{"compound": "OH-terminated α-cristobalite SiO2(101) bearing 4.9 single Si–OH groups per square nanometer", "system": "O atom (in C4H13N2O3Si; bonded to H and O; accepting an H bond from O, donating an H bond to O) of the adsorbed product of the step O-SiH(NMe2)2* + O3 → O-Si(NMe2)2(OOOH)* (earlier: SiH(NMe2)3 binds at O-H and loses NMe2 as HNMe2), coverage 0.61 per nm²", "method": "HSE06 ΔSCF on r2SCAN+rVV10 geometries", "remark": "its lab check passed, but had no case like this; the product may have lower forms; less sure, as electrons probably drifted into a level that the hole pulls down", "core-level O 1s binding energy (from the vacuum level of the adsorbate-free surface, calibrated to one measured line) [eV]": 539.99, "core-level O 1s binding-energy shift (relative to the substrate's own line) [eV]": 2.04}